Calculated properties

the filling of voids (a learned potential's choice of filling) predicts that C3MoTi3 (Cmcm) (element: O) has a moles of O atoms taken up per mole of host formula units of 1.